DFT results

ScSeS (space group C2/m) by DFT-HSE06 => calculated minimum direct energy gap 1.79 eV, calculated band gap including spin-orbit coupling 0.89 eV
Nd₂OsO₅ (space group I4/m) by DFT-HSE06 (remark: 4f levels left out) => calculated minimum direct energy gap 1.99 eV
RbSb(SO4)2 (space group R32) by DFT-HSE06 => calculated minimum direct energy gap 5.23 eV, calculated band gap including spin-orbit coupling 4.90 eV, calculated lowest direct bandgap including spin-orbit interaction 4.94 eV
CaEuH₂Br₂ (space group P4mm) by DFT-HSE06 => calculated minimum direct energy gap 2.83 eV